Simulation summary

With rev-vdW-DF2, we obtain for the band of the antisymmetric Ti-Cl stretch of Cl bonded to Ti (mixed with the bend of OH bonded to Hf and Ti; Hf-O stretch of OH bonded to Hf and Ti; the higher in wavenumber of 2 such; one mode per cell) at the reacting site after the step Hf-O-H* + TiCl4 → Hf-O-TiCl3* + HCl (earlier: HfCl4 binds at O-H and loses Cl as HCl, then H2O replaces the grafted group's Cl with OH, releasing HCl (three times)) on (101) surface of α-cristobalite SiO<sub>2</sub> with 4.9 Q³ silanols/nm² (1.6 nm² surface cell) (remark: not checked against measurements; the product may have lower forms) an infrared intensity I<sub>⊥</sub> (per cell, field perpendicular to the surface plane) of 140 km/mol.